| compound | case | method | remark | result |
|---|---|---|---|---|
| hydroxylated α-Al2O3(0001) with 15.3 bridging OH/nm² | reaction (O)2AlEt* + H2O → (O)2Al(OH)* + C2H6 (co-reactant's ligand exchange; following O-H* + AlEt3 → O-AlEt2* + C2H6 and then O-H* + O-AlEt2* → (O)2AlEt* + C2H6; the grafted Al is bonded to one Al, two O and one OH of the surface), 1.37 nm² surface cell | r2SCAN+rVV10 | not checked against measurements | adsorption energy before reaction (negative if bound) -0.69 eV; reaction energy (from the separated reactants to the separated products) -1.03 eV; reaction energy (from the separated reactants to the separated products, at the best site found) -1.48 eV; reaction energy (from the separated reactants to the adsorbed products, before desorption) -1.32 eV; desorption energy of the gaseous product 0.28 eV |
| α-cristobalite SiO2(101) with 4.9 F per nm² | etch step (*O)2SiF2 + F(g) → (*O)SiF3 + *O• (F• breaking the Si-O back bond, from the Si side; once the site has reacted with 1 HF), 1.63 nm² cell | RPBE//r2SCAN+rVV10 | not checked against measurements | adsorption energy before reaction (negative if bound) -0.03 eV; reaction energy (from the separated reactants to the product) -0.70 eV; reaction energy (from the separated reactants to the product, at the best site found) -1.12 eV |
| adsorbate-free anatase TiO2(101) | etch step *TiCl3 + HCl(g) → *TiCl3-Cl + H (on 1 O) (HCl splitting its H-Cl bond; once the site has reacted with 3 HCl), 1.16 nm² surface cell | RPBE//r2SCAN+rVV10 | not checked against measurements | adsorption energy before reaction (negative if bound) -0.05 eV |
| bare amorphous InGaZnO4 | etch step CF4(g) → CF3 (on 1 O) + F (on 1 Ga and 1 Zn) (CF4 breaking its C-F bond), 1.16 nm² cell | r2SCAN+rVV10 | not checked against measurements; one patch of a glass that a learned potential made | adsorption energy before reaction (negative if bound) -0.44 eV; reaction energy (from the separated reactants to the product) -1.73 eV |
| Si(100)-(2×1) surface with every surface dimer terminated by one H per atom | etch step H2O2(g) → H2O (near the surface, with no covalent bond to it) + O (on its neighbour Ge and a further Si), with the surface's Ge-Si parted (the first reaction of H2O2 near the Si-Ge back bond of (*Ge)(*Si)(*SiH)SiH; Ge in place of one of the site's Si neighbours), 1.18 nm² surface cell | rev-vdW-DF2//r2SCAN+rVV10 | not checked against measurements | adsorption energy before reaction (negative if bound) -0.26 eV; reaction energy (from the separated reactants to the product) -3.93 eV |
| bare GaAs(110) | reaction Zn(CH3)2(g) → ZnCH3* + CH3* (dissociative adsorption; ZnCH3 goes to the As atom and CH3 to the Ga atom) at two bonded surface atoms (bare Ga and bare As), 1.35 nm² surface cell | HSE06-D3(BJ)//r2SCAN+rVV10 | not checked against measurements | adsorption energy before reaction (negative if bound) -0.66 eV; reaction energy (from the separated reactants to the product) -1.57 eV |
| β-Si3N4(0001) with 6.0 OH and 6.0 NH per nm² | reaction O-H* + Hf(NMe2)4 → O-Hf(NMe2)3* + HNMe2 (first ligand exchange), 1.50 nm² cell | RPBE//r2SCAN+rVV10 | not checked against measurements | adsorption energy before reaction (negative if bound) 1.13 eV; reaction energy (from the separated reactants to the separated products) -0.54 eV; reaction energy (from the separated reactants to the adsorbed products, before desorption) 0.19 eV; desorption energy of the gaseous product -0.73 eV |
| bare monoclinic WO3(001) | reaction MoO2Cl2 → MoO2Cl* + Cl* (dissociative adsorption), 1.08 nm² surface cell | HSE06-D3(BJ)//r2SCAN+rVV10 | not checked against measurements | adsorption energy before reaction (negative if bound) -1.03 eV; reaction energy (from the separated reactants to the product) -0.56 eV |
| pristine Ge(100) in the p(2×2) asymmetric-dimer structure | etch step COF2(g) → COF (on 1 Ge) + F (on 1 Ge) (COF2 breaking its C-F bond), 1.28 nm² surface cell | HSE06-D3(BJ)//r2SCAN+rVV10 | not checked against measurements | adsorption energy before reaction (negative if bound) -0.34 eV; reaction energy (from the separated reactants to the product) -1.81 eV |
| clean (001) surface of silicon with 2×1 periodicity | reaction Si2H6(g) → Si2H5* + H* (dissociative adsorption) at neighbouring atoms of two dimers in one row (bare Ge and bare Ge), 2.36 nm² surface cell | r2SCAN+rVV10 | not checked against measurements | adsorption energy before reaction (negative if bound) -0.62 eV |
| bare amorphous HfO2 | etch step COF2(g) → COF (on 1 Hf and 1 O) + F (on 2 Hf) (COF2 breaking its C-F bond), 1.19 nm² cell | r2SCAN+rVV10 | not checked against measurements; one patch of a glass that a learned potential made | adsorption energy before reaction (negative if bound) -1.18 eV; reaction energy (from the separated reactants to the product) -2.99 eV |
| bilayer-stepped 4H-SiC(0001), otherwise H-saturated | reaction SiCl2(g) → SiCl2* (addition to dangling bonds; the Si atom bridges the two sites) at two neighbouring atoms of a step's edge (bare C and bare C), 2.62 nm² surface cell | r2SCAN+rVV10 | not checked against measurements; one of the step's bonds has already formed; other bonds change too | adsorption energy before reaction (negative if bound) -2.39 eV |